Computed values

PBE0-D3(BJ)//ωB97X-D3(BJ) run on gas-phase dissociation TiCl2(OtBu) → TiCl(OtBu) + Cl (remark: not checked against measurements) finished: bond dissociation energy at 0 K = 4.74 eV